Computed values

tetragonal Au2Pt9Mn (P4/mmm)
functional: DFT-PBEsol
volume: 15.1 Å^3/atom

tetragonal AgLa2LiO2S2 (P-4m2)
functional: hybrid DFT (HSE06)
calculated band-gap energy: 3.37 eV

tetragonal NbHfSr2Se6 (P4/mmm)
functional: DFT-PBEsol
electronic density of states near the Fermi level (within about 0.2 eV): 0.318 states/eV per atom

rhombohedral Zn2SrBa (R3m)
functional: WC
electronic density of states near the Fermi level (within about 0.2 eV): 0.927 states/eV per atom
⟨vF⟩: 2.648 10⁵ m/s
C11: 54.71 GPa
C12: 15.86 GPa
C13: 10.79 GPa
C33: 24.05 GPa

YBr3 (P63/m), on the lattice of CeBr3
functional: DFT-PBEsol
electron band mass: 1.34 m0

NbNi5Mo6 (Immm)
functional: DFT (r2SCAN)
volume: 13.8 Å^3/atom

trigonal Nb2HfBaO8 (P-3m1)
functional: optPBE-vdW
calculated lowest direct bandgap: 4.268 eV

ZrTi7Au2Ag2 (I4mm), +0.75% biaxial strain in the (001) plane
functional: DFT-PBEsol
calculated band-gap energy: 0.00 eV

tetragonal GaRuMn2 (P4/mmm)
functional: DFT (r2SCAN)
electronic density of states near the Fermi level (within about 0.4 eV): 0.480 states/eV per atom
largest local spin magnetic moment μ_spin: 3.602 Bohr magnetons

tetragonal Mg2Ba2AsSbF2 (P4mm)
functional: PET-MAD-S 1.6 (machine-learned potential)
C44: 27.70 GPa
νH: 0.243
isotropic aggregate VP: 4.159 km/s
polycrystalline transverse sound velocity: 2.424 km/s
Debye temperature ΘD from the average sound velocity: 275.5 K

Rb2Ag2SnSe4 (C222)
functional: DFT-PBEsol
electron band mass: 0.18 m0

monoclinic AlNiLa (C2/m)
functional: HSEsol
volume: 20.2 Å^3/atom

orthorhombic Au3Ti (Pmmn)
functional: WC
electronic density of states near the Fermi level (within about 0.2 eV): 0.663 states/eV per atom

trigonal TaMoTiO6 (P-31c), +1.5% uniaxial strain along [11-20]
functional: DFT (r2SCAN)
net spin moment: 0.33 μB/atom

rhombohedral GaY3O6 (R3)
functional: DFT (LDA)
remark: doubtful: it includes the strain energy of another functional's geometry
formation enthalpy: -3.39 eV/atom

MoRh2Pt (Pmm2), +0.75% uniaxial strain along [010]
functional: DFT (r2SCAN)
maximum first-shell bond length around molybdenum: 2.781 Å
average Poisson strain: -0.230 %